4H-SiC, H_i defect, 4H structure, charge state +1, electron-phonon scattering not included, defect density 1e20 cm^-3 by PBEsol (partly with r2SCAN force constants) + T-matrix and Boltzmann transport (remark: the same calculation in r2SCAN missed its lab check on dopants that give free carriers; the defect's scattering is probably a little low; rough, as an atom is too loosely held to be harmonic; rough, as it relaxed to another structure than r2SCAN's; that move may be an artifact of one k-point; rough, as its distortion may be an artifact of one k-point) → mean phonon-defect scattering rate τ⁻¹ at a frequency of 2 THz 0.040 ns⁻¹, mean phonon-defect scattering rate τ⁻¹ at a frequency of 3 THz 0.25 ns⁻¹, mean phonon-defect scattering rate τ⁻¹ at a frequency of 4 THz 1.2 ns⁻¹, mean phonon-defect scattering rate τ⁻¹ at a frequency of 6 THz 70 ns⁻¹, mean phonon-defect scattering rate τ⁻¹ at a frequency of 8 THz 52 ns⁻¹, mean phonon-defect scattering rate τ⁻¹ at a frequency of 12 THz 67 ns⁻¹